Simulation summary

When HgZn3S4 (space group Pm) is calculated with DFT (PBEsol), the lowest optical-branch frequency at the BZ center (negative for an imaginary mode) is 28.81 cm⁻¹.
When W2SeTe3 (space group P3m1) (+3.6% isotropic strain within the (0001) plane) is calculated with rVV10, the lowest optical-branch frequency at the BZ center (negative for an imaginary mode) is 20.06 cm⁻¹.